Calculated properties

Crystal	System	Method	Remark	Result
gas-phase reaction IrBr3 → IrBr2 + Br	-	ωB97M(2)//PBE0-D3(BJ)	not checked against measurements; a ground state's spin is unsure; spin-orbit coupling is treated only roughly	bond dissociation energy at 298 K (as an enthalpy) 210.0 kJ/mol
gas-phase reaction Zn(SH)2 → Zn(SH) + SH	-	PBE0-D3(BJ)	not checked against measurements	bond dissociation energy at 298 K (as an enthalpy) 343.6 kJ/mol; entropy of reaction at 298 K and 1 bar 145 J/(mol K)
gas-phase reaction InMe2(NSi2H6) → InMe2 + NSi2H6	NSi2H6: disilylamido	CCSD(T)//PBE0-D3(BJ)	not checked against measurements	bond dissociation energy at 298 K (as an enthalpy) 371.0 kJ/mol
gas-phase reaction ReO3(OtBu) → ReO3 + OtBu	-	r2SCAN-D4//PBE0-D3(BJ)	not checked against measurements	bond dissociation energy at 298 K (as an enthalpy) 420.9 kJ/mol
gas-phase reaction Ge(NEt2)4 → Ge(NEt2)3 + NEt2	-	PBE0-D3(BJ)	not checked against measurements	bond dissociation energy at 298 K (as an enthalpy) 284.5 kJ/mol; entropy of reaction at 298 K and 1 bar 234 J/(mol K)
gas-phase reaction SeMe(iPr) → SeMe + iPr	-	PBE0-D3(BJ)	-	bond dissociation energy at 298 K (as an enthalpy) 240.6 kJ/mol; entropy of reaction at 298 K and 1 bar 175 J/(mol K)
the gas-phase reaction PdI → Pd + I	-	CCSD(T)//PBE0-D3(BJ)	not checked against measurements	bond dissociation energy at 298 K (as an enthalpy) 191.1 kJ/mol
gas-phase reaction NbCl5(NH2Me) → NbCl5 + MeNH2	-	r2SCAN-D4//PBE0-D3(BJ)	not checked against measurements	bond dissociation energy at 298 K (as an enthalpy) 115.0 kJ/mol
the gas-phase reaction GaF3(OH2) → GaF3 + H2O	-	PBE0-D3(BJ)	this method missed its lab check	bond dissociation energy at 298 K (as an enthalpy) 99.0 kJ/mol; entropy of reaction at 298 K and 1 bar 124 J/(mol K)
gas-phase reaction SnH2(NMe2)2 → SnH(NMe2)2 + H	-	CCSD(T)//PBE0-D3(BJ)	-	bond dissociation energy at 298 K (as an enthalpy) 296.6 kJ/mol
gas-phase reaction CuCp(py) → CuCp + pyridine	py: pyridine	PBE0-D3(BJ)	this method missed its lab check	bond dissociation energy at 298 K (as an enthalpy) 159.5 kJ/mol; entropy of reaction at 298 K and 1 bar 128 J/(mol K)
gas-phase reaction BCl3(thf) → BCl3 + THF	thf: tetrahydrofuran	r2SCAN-D4//PBE0-D3(BJ)	this method missed its lab check	bond dissociation energy at 298 K (as an enthalpy) 68.2 kJ/mol